Calculations on Fe7Ir8 [P-3m1] with r2SCAN meta-GGA (remark: the magnetic order is undecided) yield a largest local moment of 3.37 μ_B, a Js of 0.16 T, a spin polarization ratio at the Fermi energy (absolute value) of 4 % and a ferromagnetic stabilization energy relative to the lowest competing magnetic order of -60 meV per magnetic atom.
Calculations on CrBe4Al [R3m] with DFT (PBEsol) yield a largest local moment of 1.40 μ_B, a Js of 0.00 T, a spin polarization ratio at the Fermi energy (absolute value) of 0.0 % and a ferromagnetic stabilization energy relative to the lowest competing magnetic order of -15 meV per magnetic atom.
With r²SCAN+U, we obtain for tetragonal Sr2PbFeO6 [I4/m, tetragonal] a largest local moment of 3.33 μ_B, a Js of 0.00 T and a ferromagnetic stabilization energy relative to the lowest competing magnetic order of -7 meV per magnetic atom.
Calculations on rhombohedral Mg2MnWO6 [R3, rhombohedral] with r²SCAN+U yield a largest local moment of 4.10 μ_B, a Js of 0.00 T and a ferromagnetic stabilization energy relative to the lowest competing magnetic order of -3 meV per magnetic atom.
Calculations on monoclinic Ca2NiFeO6 [P21/c, monoclinic] with r2SCAN meta-GGA yield a largest local moment of 2.77 μ_B, a Js of 0.46 T, a spin polarization ratio at the Fermi energy (absolute value) of 100 % and a ferromagnetic stabilization energy relative to the lowest competing magnetic order of 18 meV per magnetic atom.
Calculations on tetragonal Co2FeO4 [I41/amd, tetragonal] with r²SCAN+U yield a largest local moment of 3.73 μ_B, a Js of 0.32 T, a spin polarization ratio at the Fermi energy (absolute value) of 100 % and a ferromagnetic stabilization energy relative to the lowest competing magnetic order of -179 meV per magnetic atom. In the lab, Co2FeO4 (spinel, Fd-3m) shows a saturation moment per atom of 0.143 μB.
With r2SCAN meta-GGA, we obtain for orthorhombic U2Re2Os [Cmcm, orthorhombic] a largest local moment of 0.57 μ_B, a Js of 0.01 T and a spin polarization ratio at the Fermi energy (absolute value) of 17 %.
With DFT (PBE), we obtain for monoclinic Cs2Cr7As6 [C2/m, monoclinic] a largest local moment of 2.58 μ_B, a Js of 0.00 T, a spin polarization ratio at the Fermi energy (absolute value) of 0.0 % and a ferromagnetic stabilization energy relative to the lowest competing magnetic order of -9 meV per magnetic atom.